Calculated properties

Formula, Symmetry, Case, Functional, Remark, Result
Zr2WC2, P4/mbm, -, HSE12s, -, atomic volume 12.8 Å^3/atom
TcMnF₆, "Fm3̄m, #225", spins alternating (111) planes, DFT (PBEsol), -, total magnetic moment per atom 0.00 μ_B/atom
InNb₁₅, "Pm3̄m, #221", -, vdW-DF2, -, average DOS within approximately ±0.4 eV of the Fermi level 1.134 states/eV per atom
NiBaGe₂, "R3̄m, #166", -, WC, -, average DOS within approximately ±0.2 eV of the Fermi level 0.440 states/eV per atom; Fermi velocity averaged over the Fermi surface 5.145 10⁵ m/s
CaSr₂Cl₆, "C2/m, #12", -, DFT (PBEsol), -, 193 nm extinction coefficient 0.703
Pt₃Lu₂Mg₂, "R3̄m, #166", -, DFT (PBEsol), -, enthalpy of formation -0.95 eV/atom
C6H4ClNO2, P-1, at 1.5 GPa, r²SCAN+D3(BJ)-ATM, -, electron band mass 1.28 m₀
ZnCoZr₂, "P4/mmm, #123", -, hybrid DFT (HSE06), not the ground state; doubtful, atomic volume 17.0 Å^3/atom
Al₂CuIr, "Cmme, #67", -2.4% uniaxial strain along [010], HSEsol, -, average DOS within approximately ±0.2 eV of the Fermi level 0.055 states/eV per atom; E(ε) − E(0) 8.013 meV atom⁻¹; longitudinal stress in uniaxial tension (+) or compression (−) -8.176 GPa
Ni₂LaCaSi₄, "Amm2, #38", -, DFT (r2SCAN), -, elastic-constant Debye temperature TD 463.3 K
MnCoY₂O₆, "R3̄, #148", -, DFT (PBEsol), -, total magnetic moment per atom 0.40 μ_B/atom
Zr4NiGa, P4/mcc, at 12 GPa, DFT (r2SCAN), -, a 6.454 angstrom; lattice parameter c 5.120 angstrom; mass density 7.683 g/cc; mean distance to the closest neighbouring atom 2.651 angstrom; shortest Ni–X distance (X in the first shell) 2.560 angstrom; longest center-to-vertex distance in the Ni coordination polyhedron 2.696 angstrom